Simulation summary

| formula | functional | result |
|---|---|---|
| TiN(100) surface with one N atom 2.1 Å below it replaced by Pt | rev-vdW-DF2 | height of Pt above the clean surface's top atoms -1.46 Å; displacement of Pt from the lattice site 0.68 Å; distance from Pt to the nearest Ti 2.27 Å; Bader charge of Pt -1.25 e; largest displacement of a host atom 0.99 Å |
| Pt_Al in NiAl(100) (Al termination, depth 5.7 Å) | rev-vdW-DF2 | height of Pt above the clean surface's top atoms -5.66 Å; displacement of Pt from the lattice site 0.06 Å; distance from Pt to the nearest Ni 2.60 Å; distance from Pt to the nearest Al 2.74 Å; Bader charge of Pt -1.27 e; largest displacement of a host atom 0.16 Å |